First-principles data

We ran DFT-PBE on Na2CdSn [P63/mmc] (remark: without LO-TO splitting) and found that its top zone-centre optical mode is 166 cm-1.
When InAlO3 [R3c] (fixed GaAlO3 cell) is calculated with DFT-PBE (remark: without LO-TO splitting), the top zone-centre optical mode is 783 cm-1.